First-principles data

When InGaNSb [R3m, rhombohedral] is calculated with PET-OMat-S (machine-learned potential) (remark: without LO-TO splitting), the highest zone-center phonon is 506 cm⁻¹. We ran PBEsol on SnWO₅ [I4mm, tetragonal] (at 4 GPa) and found that its volume is 18 Å³ per atom. When Ba2LaNbS6 [C2/m] (+0.8% biaxial strain in the (001) plane) is calculated with PBE, the hole mass (harmonic mean over directions) is 1.374 m_e, the energy relative to the unstrained cell is 0.608 meV/atom and the mean in-plane stress, positive in tension is 0.492 GPa. When CuAu-ordered GaInP2 [P-4m2] is calculated with PBE+D3(BJ), the calculated smallest direct gap is 0.949 eV. When Ga0.5In0.5P (alloy, F-43m) is measured, the band gap is 1.9 eV (298 K, direct, random alloy (disordered Ga/In)). We ran r2SCAN+D3(BJ) on TiMoS₄ [P6̄m2, hexagonal] and found that its volume is 18 Å³ per atom. When a two-dimensional structure of ordered Sn₀.₅Ge₀.₅Bi₂Te₄ (+0.75% uniaxial strain in its plane, at right angles to a shortest lattice vector) is calculated with PBE, the electron effective mass is 0.10 electron masses. When CaCu5 [P6/mmm] is calculated with TPSS, the density of states within about 0.2 eV of the Fermi level is 0.403 states/eV per atom. We ran r2SCAN on CeB₃C₃ [R3m, rhombohedral] and found that its largest spin moment on one atom is 0.706 μB.